Li4AgTiSi2O9 in P4mm was studied in r²SCAN, where its V/N equals 10.9 Å³ per atom.

LaCu2Au4 in Pnma was studied in r²SCAN, where its V/N equals 18.5 Å³ per atom.

Within r²SCAN, W7Ge in Im-3m is found to have a V/N of 15.7 Å³ per atom.

Within r2SCAN+rVV10, BiHg3Se4Br in P63mc is found to have a V/N of 28.3 Å³ per atom.

Within r²SCAN, tetragonal Co4Ni7Zn in P4/mmm, No. 123 is found to have a V/N of 10.8 Å³ per atom.

tetragonal LaGeNbSe5 in P4/nmm, No. 129 was studied in r2SCAN+rVV10, where its V/N equals 25.9 Å³ per atom.

Within r2SCAN+rVV10, orthorhombic Pb3ZrO5 in Pmma, No. 51 is found to have a V/N of 17.1 Å³ per atom.

hexagonal Ba2OsC2 in P63/m, No. 176 was studied in r²SCAN, where its V/N equals 24.2 Å³ per atom.